B3LYP-D4/C-PCM run on second transition state in the aqueous cleavage of the Ge-Ge bond of GeH(GeH3)(OH)-GeH3 (a cluster model of germanium) by HF2⁻, 3 further explicit waters, etchant at 1 mol/L, direct path with no adduct; at this point: 2 H transfers finished: Ge–Ge distance to the leaving group = 4.009 Å, imaginary frequency magnitude = 1153 cm^-1